Calculated properties

[r2SCAN+rVV10] monoclinic C15H10BrNO2 [Cc]: energy offset between the first and second valence bands = 0.01 eV